Computed values

SiCl3F(ads) on NiSi2(111) with Si termination; r2SCAN+rVV10//rev-vdW-DF2 (remark: the same calculation in rev-vdW-DF2 missed its lab check); ΔE_ads (negative for stable adsorption): -0.41 eV; E_form using HF, SiH4, HCl and H2 gases as references: -4.27 eV
OH on bare La2O3(0001) in its hexagonal polymorph, associative (non-dissociative) adsorption at 0.83 nm⁻²; RPBE-D3//r2SCAN+rVV10 (remark: not checked against measurements); binding energy to the surface (negative if bound): -1.44 eV